Calculated properties

We ran r2SCAN+rVV10 on the ligand transfer Cl* + Zn(CH3)2 → CH3* + ZnCl(CH3), which hands CH3 to a top Hf atom (originally bonded to 4 O and 3 Cl) on chlorinated m-HfO<sub>2</sub>(-111) with 9.2 Cl/nm² (1.31 nm² cell) (remark: includes the strain of a crowded layer) and found that its Bader charge on the reacting Hf atom in the transition state is 2.56 e, its Bader charge on the reacting Cl atom in the transition state is -0.66 e, its Bader charge on the reacting Zn atom in the transition state is 0.98 e and its Bader charge on the reacting C atom in the transition state is -0.53 e.